DFT results

With r²SCAN + T-matrix and Boltzmann transport, we obtain for an interstitial F atom in 3C-SiC (charge +1, no free-carrier scattering, 1e20 defects/cm³) (remark: this method missed its lab check on dopants that give free carriers; the defect's scattering is probably a little low; may not be converged in the phonon mesh; rough, as an atom is too loosely held to be harmonic) a lattice thermal conductivity at 300 K with defect scattering from force-constant changes only (defect mass neglected) of 321 W/(m K).